Crystal; System; Method; Remark; Result
hydroxyl-covered (0001) face of alpha-Al2O3 bearing 15.3 bridged OH groups per square nanometre; "surface O atom (bonded to 2 Al, and to Zr of the adsorbate; accepting an H bond from O; level with the adsorbate-free surface's top heavy atom) beside the adsorbed product of the step O-H* + Zr(NEtMe)4 → O-Zr(NEtMe)3* + HNEtMe, 0.73 nm⁻² coverage"; HSE06 ΔSCF on r2SCAN+rVV10 geometries; "its lab check passed, but had no case like this; the product may have lower forms"; "binding energy Eb of the oxygen 1s level with respect to the vacuum level of the surface without adsorbates (calibrated to one measured line) 533.29 eV; binding energy offset of the oxygen 1s photoemission peak from the substrate's own peak -0.86 eV"
hydroxylated monoclinic HfO2(-111) surface (2.3 terminal OH/nm², 2.3 bridging OH/nm²); "O atom (in C5O5W; bonded to C; O-C 1.14 Å; one of 2 alike) of the adsorbed product of the step W(CO)6 → W(CO)5* + CO, 0.76 nm⁻² coverage"; HSE06 ΔSCF on r2SCAN+rVV10 geometries; "its lab check passed, but had no case like this; the product may have lower forms"; "binding energy Eb of the oxygen 1s level with respect to the vacuum level of the surface without adsorbates (calibrated to one measured line) 538.58 eV; binding energy offset of the oxygen 1s photoemission peak from the substrate's own peak 3.39 eV"
hydroxyl-terminated wurtzite ZnO(0001) with bridging OH at a surface density of 5.6 nm⁻²; "O atom (in C4H13N2OSn; bonded to H and Sn, and to Zn of the surface; donating an H bond to O) of the adsorbed product of the step O-Sn(NMe2)3* + H2O → O-Sn(NMe2)2(OH)* + HNMe2 (earlier: Sn(NMe2)4 binds at O-H and loses NMe2 as HNMe2), 0.92 nm⁻² coverage"; r2SCAN ΔSCF on r2SCAN+rVV10 geometries; "its lab check passed, but had no case like this; the slab has an unscreened polarization field; the slab's own field lowers the top's lines by roughly 0.2 eV against the substrate's; the product may have lower forms"; "binding energy Eb of the oxygen 1s level with respect to the vacuum level of the surface without adsorbates (calibrated to one measured line) 534.22 eV; binding energy offset of the oxygen 1s photoemission peak from the substrate's own peak 0.94 eV; O 1s core-level shift excluding final-state screening, relative to the same line of the substrate 0.03 eV"
α-cristobalite SiO2(101) with 2.4 OSiMe3 and 2.4 OH per nm²; "surface O atom (bonded to H and Si, and to Ga of the adsorbate; 3.3 Å below the adsorbate-free surface's top heavy atom) beside intact adsorbed GaCl3, coverage 0.61 per nm²"; PBEsol ΔSCF on r2SCAN+rVV10 geometries; "its lab check passed, but had no case like this; one of several forms of this termination"; "binding energy Eb of the oxygen 1s level with respect to the vacuum level of the surface without adsorbates (calibrated to one measured line) 539.10 eV; binding energy offset of the oxygen 1s photoemission peak from the substrate's own peak 1.88 eV"
bare GaN(10-10); O atom (bonded to H and O, and to Ga of the surface) of intact adsorbed H2O2, coverage 1.01 per nm²; PBEsol ΔSCF on r2SCAN+rVV10 geometries; "its lab check passed, but had no case like this; at best metastable, as a reacted form is lower; less sure, as electrons probably drifted into a level that the hole pulls down"; binding energy Eb of the oxygen 1s level with respect to the vacuum level of the surface without adsorbates (calibrated to one measured line) 539.64 eV
bare monoclinic-phase ZrO2 (-111) substrate; "O atom (bonded to C, and to Zr of the surface; O-C 1.16 Å, O-surface Zr 2.49 Å; one of 2 alike) of intact adsorbed dicobalt hexacarbonyl tert-butylacetylene, 0.75 nm⁻² coverage"; HSE06 ΔSCF on r2SCAN+rVV10 geometries; "its lab check passed, but had no case like this; at best metastable, as a reacted form is lower; less sure, as electrons probably drifted into a level that the hole pulls down"; "binding energy Eb of the oxygen 1s level with respect to the vacuum level of the surface without adsorbates (calibrated to one measured line) 538.21 eV; binding energy offset of the oxygen 1s photoemission peak from the substrate's own peak 3.03 eV"
bare anatase TiO2(101); "surface O atom (bonded to 2 Ti, and to Al of the adsorbate; 0.1 Å above the adsorbate-free surface's top heavy atom) beside intact adsorbed AlMe3, coverage 0.86 per nm²"; PBEsol ΔSCF on r2SCAN+rVV10 geometries; its lab check passed, but had no case like this; "binding energy Eb of the oxygen 1s level with respect to the vacuum level of the surface without adsorbates (calibrated to one measured line) 535.95 eV; binding energy offset of the oxygen 1s photoemission peak from the substrate's own peak 0.28 eV"
Pt(111) with a quarter monolayer of O adsorbed at fcc hollows in a (2×2) pattern; "O atom (in C8H10O2Ru; bonded to C; the lower in binding energy of 2 such) of the adsorbed product of the step Ru(dmbd)(CO)3 → Ru(dmbd)(CO)2* + CO* (dmbd = 2,3-dimethylbutadiene), 0.94 nm⁻² coverage"; r2SCAN ΔSCF on r2SCAN+rVV10 geometries; "its lab check passed, but had no case like this; the program warned about the relaxation's electronic state; the product may have lower forms"; O 1s BE (vs. EF, one-point calibration to experiment) 531.00 eV